DFT results

the (110) Cs₆SiTeF₈ surface (space group #225) was studied in band alignment in G0W0 (on r2SCAN's bands) (remark: the crystal distorts in a learned potential), where its E_vac − E_VBM (G0W0, lowest-energy surface) equals 3.43 eV and its G0W0 electron affinity equals -1.46 eV.
Within band alignment in G0W0 (on r2SCAN's bands), the (0001) surface of Li2CaS2 (space group P-3m1) is found to have an E_vac − E_VBM (G0W0, lowest-energy surface) of 5.79 eV and an E_vac − E_CBM (G0W0, most stable face) of 0.31 eV.